Simulation summary

At the ωB97X-D3(BJ) level, the gas-phase oxidative addition Pt(CH3)2(cod) + SiH2Cl2 → Pt(SiH2Cl)(CH3)2(cod)Cl (cod: 1,5-cyclooctadiene) shows a net atomic charge of Pt in the product from Hirshfeld population analysis of 0.40 e.
At the ωB97X-D3(BJ) level, the gas-phase reaction of PtCl2(CO)2 with HF giving the oxidative-addition product PtHCl2F(CO)2 shows a net atomic charge of Pt in the product from Hirshfeld population analysis of 0.50 e.
At the ωB97X-D3(BJ) level, the gas-phase reaction of Pt(PF3)3 with CH4 giving the oxidative-addition product PtH(CH3)(PF3)3 (remark: the path may end in a higher isomer of the product) shows a net atomic charge of Pt in the product from Hirshfeld population analysis of 0.12 e.